Compound; Symmetry; Method; Volume [Å³/atom]
monoclinic MgZr3Co3Ru; No. 8; PBEsol; 15.3
rhombohedral Zn2Al3GaSe8; No. 166; HSE06; 21.4